Simulation summary

AlGd₃MnS₇ (space group #173) by r2SCAN meta-GGA -> specific heat capacity at constant volume c$_V$ (T = 298 K) 0.349 J/(g K)
ScRuP (space group P$\bar{6}$2m), conduction electrons by r²SCAN + spin-orbit coupling (remark: The undoped crystal's own electrons and holes change the coefficient by 10 μV/K or more up to 10²¹ per cm³ at 300 K, up to 10²¹ at 600 K and up to 10²¹ at 900 K, and the second set's often at heavier doping and lower temperature too. Those values, of which some even have their sign reversed, hang on the overlap, and on giving electrons and holes the same relaxation time. r2SCAN can close a real gap. HSE06 gives these bands no gap) -> peak relaxation-time-normalized power factor at room temperature 0.016 ×10¹⁰ W/(m K² s), peak relaxation-time-normalized power factor at 600 K 0.048 ×10¹⁰ W/(m K² s), peak relaxation-time-normalized power factor at 900 K 0.024 ×10¹⁰ W/(m K² s)